First-principles data

formula & symmetry & case & theory & remark & result & experiment \\
\hline
CsKGa2S4 & I422 & - & HSE & - & calculated electronic band gap 3.97 eV & - \\
Pb2SeTe & R-3m & biaxial ε∥ = +1.5%, (0001) plane & CHGNet 0.3.0 (machine-learned potential) & without LO-TO splitting & ω_max(Γ) 103 cm^-1 & - \\
BaMgAlSn2 & I-4m2 & +1.5% [001]/[100] shear strain & r²SCAN & - & lowest Γ-point phonon frequency excluding acoustic modes (imaginary reported as negative) 45.26 cm^-1 & - \\
MoNbCSn & P-3m1 & - & r²SCAN & - & electronic density of states near the Fermi level (within about 0.2 eV) 0.547 states/eV per atom & - \\
In3NAs2 & P3m1 & -1.5% axial strain in the [0001] direction & v2-sregTM & - & electronic density of states near the Fermi level (within about 0.2 eV) 0.114 states/eV per atom & - \\
rhombohedral BaTiO3 & R3m & +2.25% uniaxial strain along [11-20], other dimensions held & r²SCAN & - & lowest Γ-point phonon frequency excluding acoustic modes (imaginary reported as negative) 150.4 cm^-1; relative permittivity εr (electronic contribution, averaged over directions) 5.116; orientationally averaged refractive index in the long-wavelength limit 2.262 & unstrained BaTiO3 (P4mm): electronic permittivity = 5.76 (approximate, square of visible refractive index 2.4), refractive index = 2.4 (average) \\
Ba3Mg3AsN2H3 & R3 & - & HSE & - & ρ 4.332 g cm⁻³; mean nearest-neighbour distance 2.158 angstrom; a-axis length 6.812 angstrom; c 16.91 angstrom; mean distance d_avg of the 3 nearest atoms from the N site 2.258 angstrom & - \\
Au4PdIn & C2/m & - & GGA-PBEsol & - & lowest Γ-point phonon frequency excluding acoustic modes (imaginary reported as negative) 58.90 cm^-1; electron-phonon coupling parameter 0.283; average distance an electron travels between collisions at room temperature 14.66 nm & - \\
AgVF6 & C2/m & +1% axial strain in the [010] direction & GGA-PBEsol & doubtful & static dielectric constant 8.0 & - \\
Rb2SeCl4IBr & I4mm & biaxial ε∥ = +2.4%, (110) plane & PBEsol+D3(BJ) & - & volume per atom 29.0 Å³ per atom & - \\
BaZrP2O8 & C2/m & in the BaGeP2O8 lattice & r²SCAN & - & calculated smallest valence-to-conduction band gap at the same k-point 5.128 eV & - \\
Mg4Au3Ga & P4/mmm & - & HSE & - & heat of formation -0.46 eV per atom & - \\